Simulation summary

Task: estimate the r²SCAN result for a neutral O monovacancy in HfCs₂O₃ (Cmcm, orthorhombic).
Answer: change of the net moment by a vacancy 0.00 μB